Calculated properties

We ran HSE06 on a vacancy on the O sublattice in theta-Al2O3 (C2/m) (charge +1, spin 1/2, on the O site with 3 Al at a mean 1.83 Å, about Cs symmetry, nucleus: Al with 3 O at 1.74 to 1.77 Å, with the most spin) (remark: this charge is never the stable one) and found that its ²⁷Al nuclear quadrupole coupling constant (NQCC) is 10.7 MHz, its asymmetry of the EFG tensor is 0.43, its atomic spin population (Voronoi partitioning) is 0.423 electrons, its spin-up minus spin-down s occupation in the atom's PAW sphere is 0.049 electrons, its site-projected net spin of p character (PAW sphere) is 0.067 electrons and its d-orbital spin population in the atom's PAW sphere is 0.011 electrons.
When O on the N site in wurtzite AlN (charge 0, spin 1/2, about Cs symmetry, nucleus: Al with 4 N at 1.87 to 1.90 Å, 3.12 Å from the atom with the most spin, mean of 2 alike) is calculated with DD-PBE0 on HSE06 geometries (remark: this charge is never the stable one), the ²⁷Al nuclear quadrupole coupling constant (NQCC) is 2.11 MHz and the atomic spin population (Voronoi partitioning) is 0.012 electrons.